Task: estimate the r2SCAN with a full core hole result for an O atom (of a hydroxyl; neighbours Zn at 2.05 Å (which has 4 O), Zn at 2.06 Å (4 O), Zn at 2.09 Å (4 O); H at 1.005 Å; 1.0 Å from the defect) at interstitial H (charge +1; as a hydroxyl; nearest metals Zn at 2.3 Å, Zn at 2.4 Å, Zn at 2.8 Å, Zn at 2.9 Å and In at 2.9 Å) in amorphous In-Ga-Zn oxide (In:Ga:Zn = 1:3:6) (1 eV broadening, energy scale calibrated to ZnO's measured peak) (remark: not checked against measurements; a learned potential made the glass).
Answer: O K-edge σ_abs at peak 1 of 3 1.22 Mb, oxygen K-edge photoabsorption cross section at peak 2 of 3 1.63 Mb and O K-edge absorption cross section at the 3rd of 3 peaks 0.45 Mb

Q: What does r2SCAN with a full core hole give for an O atom (neighbours Ga at 1.92 Å (which has 3 O), Zn at 1.93 Å (3 O), Zn at 1.94 Å (4 O), Zn at 2.08 Å (4 O); 2.83 Å from the defect) at an O vacancy (charge 0; the missing O was bonded to 2 Ga and 1 Zn; nearest metals Ga at 1.5 Å, Ga at 1.6 Å, Zn at 1.9 Å, Zn at 3.1 Å and Ga at 3.7 Å) in InGaZnO4 in a low-density amorphous state at 5.24 g/cm³ (broadened by 1 eV, energy scale aligned to the experimental peak of ZnO) (remark: not checked against measurements; a learned potential made the glass)?
A: The O K-edge σ_abs at peak 1 of 4 is 1.18 Mb, the oxygen K-edge photoabsorption cross section at peak 2 of 4 is 0.84 Mb, the O K-edge absorption cross section at the 3rd of 4 peaks is 0.62 Mb and the O K-edge absorption cross section at the 4th of 4 peaks is 0.47 Mb.

Task: estimate the r2SCAN with half a core hole result for an O atom (neighbours Ga at 1.95 Å (which has 5 O), In at 2.10 Å (6 O), In at 2.11 Å (6 O); 3.62 Å from the defect) at an O vacancy (charge 0; the missing O was bonded to 2 In and 1 Ga; nearest metals Ga at 1.6 Å, In at 1.9 Å, In at 2.4 Å, Ga at 3.0 Å and Ga at 3.4 Å) in amorphous indium gallium oxide with an atomic In:Ga ratio of 1:2 (broadened by 1 eV, energy scale aligned to the experimental peak of ZnO) (remark: not checked against measurements; a learned potential made the glass).
Answer: O K-edge σ_abs at peak 1 of 3 0.96 Mb, oxygen K-edge photoabsorption cross section at peak 2 of 3 1.11 Mb and O K-edge absorption cross section at the 3rd of 3 peaks 0.91 Mb

Q: What does r2SCAN with a full core hole give for an O atom (neighbours Ga at 1.84 Å (which has 4 O), Ga at 1.88 Å (4 O), Ga at 1.96 Å (5 O)) in amorphous gallium zinc oxide with an atomic Ga:Zn ratio of 1:2 (undefected host, quenched structure no. 5, broadening width 1 eV, energies corrected to reproduce the experimental peak in ZnO) (remark: not checked against measurements; a learned potential made the glass)?
A: The O K-edge σ_abs at peak 1 of 2 is 1.38 Mb and the oxygen K-edge photoabsorption cross section at peak 2 of 2 is 0.97 Mb.